Simulation summary

Formula, Symmetry, observed, Theory, Energy of formation [eV/atom]
MgF2·5H2O, P-1, -, r2SCAN+D3, -1.49
HgBaGeSe4, Ama2, -, DFT-PBE, -0.83
Sn3Ni2Hf3, Cmcm, -, DFT-PBE, -0.37
orthorhombic SnS, Pnma, "formation enthalpy = -100 kJ/mol, or -0.5182 eV/atom (298 K)", r2SCAN+rVV10, -0.52
Y2ScB5, Cmcm, -, DFT-PBE, -0.55
Ni2ZnF6, P-31m, -, r2SCAN+rVV10, -2.37
Fe2BiF3, C2, -, r2SCAN+U, -1.39
BaZnOTe, P63mc, -, HSEsol, -1.79
MnP2O7, C2, -, r2SCAN+U, -2.21
Ba3Ge7S17, P1, -, HSEsol, -0.85
TaUN2, P-6m2, -, DFT-r2SCAN, -1.37
AlCa2Si2, Cmcm, -, DFT-r2SCAN, -0.48
SnCa2Cl6, R-3, -, r2SCAN+rVV10, -2.23
W2Ta, P-3m1, -, DFT-r2SCAN, -0.09
AuLa4SbO4, Cmmm, -, DFT-PBE, -2.69
Mn2Ge3O8, C2/m, -, r2SCAN+U+rVV10, -1.98
HfURb2Se6, Fm-3m, -, r2SCAN+rVV10, -1.37
Fe2Ag7O2Cl9, I4/mmm, -, DFT-r2SCAN, -0.86
GaCuSiSe4, I-4, -, r2SCAN+rVV10, -0.52
ThCs2I3Cl3, R3m, -, DFT-r2SCAN, -2.06
CdPrCsTe3, Cmcm, -, DFT-r2SCAN, -1.34
Ir7Ta2B, C2/m, -, DFT-PBE, -0.55
Ti2N2IBr, Pmmn, -, DFT-r2SCAN, -1.48
Bi6Sn2Cr3Cs3Sb, Pm, -, DFT-r2SCAN, -0.12